{"formula": "GaN(10-10) passivated by one OH on each outermost Ga and one H on each outermost N, after replacing 6.1 OH per nm² by F", "case": "removal of one surface atom as GaF3(g), cell area 0.99 nm²", "xc": "HSE06//r2SCAN+rVV10", "remark": "not checked against measurements; an upper bound", "lowest removal energy found among the sites, with any ligands supplied by the surface [eV]": 6.50}
{"formula": "monoclinic hafnium oxide", "case": "complex formed by Sc incorporated on the Hf sublattice and Zr incorporated on the Hf sublattice, charge 0, spin 1/2, about C1 symmetry, nucleus: O with 2 Hf at 2.14 to 2.23 Å and 1 Sc at 2.19 Å, with the most spin", "xc": "r2SCAN on HSE06 geometries", "remark": "in a test radical the isotropic part was over 25% off the all-electron value", "¹⁷O A_iso [MHz]": -80.2, "anisotropic part b of the ¹⁷O hyperfine interaction (A∥ = a_iso + 2b) [MHz]": -103}
{"formula": "ordered Hf0.5Zr0.5O2", "sg": "No. 7", "case": "Ag incorporated on the Hf sublattice, total magnetic moment 1 μB for q = 0 and 0 μB for q = -1", "xc": "HSE06 + one-dimensional multiphonon theory", "remark": "the host also self-traps holes; near or past the s-wave limit, so it only shows fast capture; such values missed their lab check badly, and real capture can be far faster", "direct multiphonon-emission cross section for valence-band hole capture at 300 K, q = -1 [cm²]": 2.7e-13, "direct multiphonon-emission cross section for valence-band hole capture at 150 K, q = -1 [cm²]": 5e-13, "direct multiphonon-emission cross section for valence-band hole capture at 450 K, q = -1 [cm²]": 1.9e-13, "direct multiphonon rate coefficient for hole capture at T = 300 K into the defect with initial charge q = -1 [cm³/s]": 2e-06, "local Arrhenius activation energy of the cross-section for capturing a hole at charge -1, near 300 K [eV]": -0.02}
{"formula": "gas-phase electron-impact dissociative ionization e + HfF4(C2H4) → HfF4⁺ + C2H4 + 2e", "xc": "CCSD(T)//ωB97X-D3(BJ)", "remark": "not checked against measurements", "0 K thermochemical threshold energy [eV]": 14.66}